DFT results

RPBE+D3 predicts that a sheet of BiTeCl (space group P63mc) (2 layers) (remark: doubtful) has an ionization energy of 6.76 eV.

r2SCAN meta-GGA predicts that a Hg-for-In substitution (Hg_In) in 3R-copper indium oxide (sublattice concentration 1/7) has a substitution energy of 3.92 eV.

DFT (PBEsol) predicts that the tetragonal EuMnCoAs2(100) surface (space group I-4m2, No. 119) (3.9 Å slab) (remark: doubtful) has a density of states within about 0.2 eV of the Fermi level of 1.020 states/eV per atom, a spin polarisation near the Fermi level of 72.82 % and a largest spin moment on one atom of 6.649 μB.

PET-OMat-S+D3(BJ) (machine-learned potential) predicts that monoclinic Cd2HgCl6 (space group C2/m, No. 12) has an energy of formation of -1.17 eV/atom.

PET-OMAD-S+D3(BJ) (machine-learned potential) predicts that a 2D sheet of monoclinic SnSSe (space group P2/m, No. 10) (1L) has a cleavage energy of 0.54 J/m2.

DFT (PBEsol) gives monoclinic HfGeSi2O8 (space group P2_1, No. 4) a volume of 18.0 Å³/atom.

vdW-DF predicts that the (110) surface of MnCo3 (space group Pmmm) (8.1 Å film) has a work function of 4.47 eV.

SevenNet-l3i5 (machine-learned potential) gives monoclinic La8O4SeS7 (space group Pm, No. 6) a transverse speed of sound in a polycrystal of 2.187 km/s and an elastic Debye temperature of 254.5 K.

MACE-MPA-0+D3(BJ) (machine-learned potential) predicts that AlGaAs2 (space group Cm) has an energy of formation of -0.37 eV/atom.

DFT (PBE) predicts that a Ga-for-Si substitution (Ga_Si) in tetragonal Cu2HgSiSe4 (space group I-4, No. 82) (sublattice concentration 1/4) has a lattice constant a of 5.723 Å, a lattice constant c of 11.56 Å, a mean distance from the doped site to its 4 nearest neighbours of 2.467 Å and a change in volume per atom of 0.564 %.

RPBE predicts that a Co-for-Fe substitution (Co_Fe) in pyrite iron disulphide (sublattice concentration 1/8) has a calculated widest gap near the Fermi level of 0.292 eV and a calculated gap between filled and empty levels of 0.000 eV.

DFT (PBE) gives Fe2ZrSi2 (space group I4/mmm) a density of states within about 0.2 eV of the Fermi level of 0.796 states/eV per atom.